formula	symmetry	functional	result
ScTi₂O₅	Cc	r²SCAN+U	rms displacement at 298 K (O, a) 0.074 Å; rms displacement at 298 K (O, b) 0.070 Å; rms displacement at 298 K (O, c) 0.078 Å
Mn₂CoSb	Imm2	r2SCAN meta-GGA	rms displacement at 298 K (Mn, a) 0.094 Å; rms displacement at 298 K (Mn, b) 0.092 Å; rms displacement at 298 K (Mn, c) 0.095 Å; rms displacement at 298 K (Co, a) 0.164 Å; rms displacement at 298 K (Co, b) 0.098 Å; rms displacement at 298 K (Co, c) 0.102 Å
AgCuF₆	P312	r2SCAN meta-GGA	rms displacement at 298 K (Ag, c) 0.068 Å; rms displacement at 298 K (Ag, perpendicular to c) 0.075 Å; rms displacement at 298 K (Cu, c) 0.071 Å; rms displacement at 298 K (Cu, perpendicular to c) 0.076 Å; rms displacement at 298 K (F, c) 0.108 Å; rms displacement at 298 K (F, perpendicular to c) 0.104 Å
Cd₅ZnO₆	C2/m	r2SCAN meta-GGA	rms displacement at 298 K (Cd, a) 0.077 Å; rms displacement at 298 K (Cd, b) 0.076 Å; rms displacement at 298 K (Cd, c) 0.077 Å; rms displacement at 298 K (Zn, a) 0.085 Å; rms displacement at 298 K (Zn, b) 0.095 Å; rms displacement at 298 K (Zn, c) 0.085 Å